Computed values

Mg3MoN4 [Pmn21], +0.75% biaxial strain parallel to (010)
functional: GGA-PBEsol
remark: doubtful
mean electron mass: 2.63 m_e

LiAlTiSe4 [I-4]
functional: SCAN
mean electron mass: 1.01 m_e

NaAg3HfTe4 [P-43m], +0.8% uniaxial strain along [001]
functional: GGA-PBEsol
mean electron mass: 0.58 m_e

rhombohedral Bi2Te3, ε = +2.4% along [0001], all other strain components zero
functional: HLE17
mean electron mass: 0.15 m_e
experiment: unstrained Bi2Te3 (tetradymite, R-3m): electron mass = 0.58 m_e (density-of-states)

HBr phase III [Cmc21]
functional: r2SCAN meta-GGA
mean electron mass: 0.38 m_e

SiGeS4 [I-4], -3% biaxial strain in the (100) plane
functional: MS1
mean electron mass: 0.90 m_e

Cd3Zn5Te8 [R3m]
functional: r2SCAN meta-GGA
mean electron mass: 0.10 m_e

C2Cl4N3P [Cmcm]
functional: r²SCAN+D3(BJ)
remark: doubtful
mean electron mass: 4.38 m_e

Li2Ni2TeO6 [C2/m]
functional: HSE06 hybrid DFT
remark: not the ground state
mean electron mass: 0.60 m_e

Ga6BN2As5 [Cm]
functional: r2SCAN meta-GGA
remark: doubtful
mean electron mass: 0.07 m_e

InSiTe3, freestanding sheet, biaxially strained in plane by +3%
functional: r2SCAN meta-GGA
remark: doubtful: two programs disagree under PBEsol
mean electron mass: 0.35 m_e

RbAlS2 [Immm]
functional: DFT-LDA
remark: doubtful
mean electron mass: 0.30 m_e